Simulation summary

crystal & space group & functional & N(E_F) with SOC [per eV per atom] \\
\hline
Ac2RhBr & R-3m & r2SCAN+rVV10 & 0.19 \\
Sc4TcTl3 & P4/mmm & DFT-r2SCAN & 0.61 \\
MoMnPt2 & P4/mmm & DFT-r2SCAN & 0.40 \\
Ba12SrAu5 & Immm & DFT-r2SCAN & 0.88 \\
Mn3Pd2Au & P4/mmm & DFT-r2SCAN & 0.25 \\
NiMnTe4 & P2/m & r2SCAN+rVV10 & 0.44 \\
Mg4PdPt3 & R-3m & DFT-r2SCAN & 0.39 \\
Na2TlCdF8 & Pmmm & DFT-r2SCAN & 0.54 \\